Computed values

Calculations on CaPbOPo (P4/nmm) with r²SCAN yield an energy of mixing from Pb2OPo and Ca2OPo in the P4/nmm structure of 130.6 meV/atom.